- MoGeSi in Fdd2, (010) surface, 8.8 Å film: r2SCAN meta-GGA mean nearest-neighbour distance 2.491 Å, slab thickness between the outermost nuclei 7.024 Å, closest atom–atom distance 2.419 Å
- rock-salt ZrN in Fm-3m, (110) surface, 4.8 Å film: DFT-LDA mean nearest-neighbour distance 2.198 Å, slab thickness between the outermost nuclei 3.056 Å, closest atom–atom distance 2.182 Å